Simulation summary

[harmonic transition-state theory on r2SCAN+rVV10//rev-vdW-DF2] dissociation of adsorbed Si2H6 into 2 adsorbed SiH3 on the Si-terminated TaSi2(10-12) surface precovered with 15.7 F per nm², 1.53 nm² cell (remark: the same calculation in rev-vdW-DF2 missed its lab check on clean surfaces' barriers; the surface itself rearranges; the layer rearranges into a lower form than its reference; it may split as it lands; the layer has a lower arrangement that the search missed; the barrier may be too high, as the path starts above the reactants' lowest state; counts from the reactant's rearranged layer; the top may be too high, as its layer is in a higher form than the reactant's; the search may have missed a lower arrangement of the layer; may include a further rebuilding of the surface; a lower path, on which other bonds change too, may exist): log10 kf(200 °C) in s⁻¹ = -7.2, log10 kf(300 °C) in s⁻¹ = -3.9, log10 kf(400 °C) in s⁻¹ = -1.5
[LDA on PBEsol geometries] Ru2Al3 (I4/mmm), ruthenium atoms randomly occupying aluminum lattice sites, 3.0 per 100 lattice sites, or 5% of the Al sites, begun with parallel moments (remark: relaxed without spin): magnetic moment magnitude averaged over atoms = 0.00 μB, highest absolute value of the atom-resolved magnetic moments mi = 1.04 μB